formula, functional, remark, reaction enthalpy at 298 K [kJ/mol], Gibbs free energy of reaction at 298 K and 1 bar [kJ/mol], Gibbs free energy of reaction at 500 K and 1 bar [kJ/mol], Gibbs free energy of reaction at 700 K and 1 bar [kJ/mol]
gas-phase reaction Be(OtBu)2 → Be(OH)(OtBu) + Me2C=CH2, ωB97M-V//PBE0-D3(BJ), not checked against measurements, 59.2, 3, -38, -79